Simulation summary

1. Cu substituting for Ru at the coincidence interface of RuAl(110) with Si-terminated 3C-SiC(111), Γ = 1/1.64 atoms/nm², 13:20 interface supercell, twisted by 16.1°, SiC lattice strained 0.8% and -1.3%: DFT (r2SCAN) (remark: not checked against measurements; an idealized interface, with no sites tried inside the SiC; the host has moments that may be an artifact) min E_seg vs. substitutional solute in bulk RuAl (E_seg < 0: segregation favored) -0.33 eV
2. S substituting for Ru at the Σ7 (321)[-111] symmetric tilt grain boundary in CsCl-type RuAl, substituting on the most compressed Ru site, one solute atom per 1.00 nm²: DFT (r2SCAN) (remark: not checked against measurements; the solute relaxes over 1 Å off that site) segregation energy from substitutional solution in the RuAl bulk (negative when the solute is bound) -1.29 eV
3. S substituting for Al at the coincidence interface of RuAl(110) with Ti-terminated TiN(111), Γ = 1/1.64 atoms/nm², 13:21 interface supercell, twisted by 11.3°, TiN lattice strained 1.7% and -1.2%: DFT (r2SCAN) (remark: not checked against measurements; an idealized interface, with no sites tried inside the TiN) min E_seg vs. substitutional solute in bulk RuAl (E_seg < 0: segregation favored) -1.19 eV
4. Cu substituting for Ru at the metastable form of the coincidence interface of RuAl(110) with O-terminated α-quartz SiO2(0001), substituting for Ru 0.6 Å from the interface plane, one solute atom per 1.26 nm², matched at 10:6 surface cells, rotated by 0°, SiO2 strained by 1.1% and -1%: DFT (r2SCAN) (remark: not checked against measurements; an idealized interface, with no sites tried inside the SiO2; the partner has distorted; the clean interface may be only metastable; the host has moments that may be an artifact; the interface was relaxed in a higher electronic state) segregation energy from substitutional solution in the RuAl bulk (negative when the solute is bound) -0.78 eV